Formula, Symmetry, System, Theory, Calculated largest Eg near the Fermi energy [eV], Calculated HOMO-LUMO energy gap ΔEHL [eV], experiment
monoclinic tungstic oxide, "P21/c, No. 14", -, r2SCAN0, 3.680, 3.680, band gap 2.7 eV (n-type)
Ba2ZrPdO6, "Fm-3m, No. 225", "point defect V_{Zr}⁰, 40-atom simulation cell", vdW-DF2, 0.485, 0.000, -